EAM (force field) predicts that cubic CuMg$_{2}$Ni (Fm-3m, no. 225) (remark: without LO-TO splitting) has a highest Γ-point phonon frequency of 286 cm⁻¹.
DFT (r2SCAN) gives tetragonal Ag$_{2}$I$_{4}$Te (I4/m, no. 87) (biaxially strained by +0.8% in the (100) plane) (remark: without LO-TO splitting) a highest Γ-point phonon frequency of 133 cm⁻¹.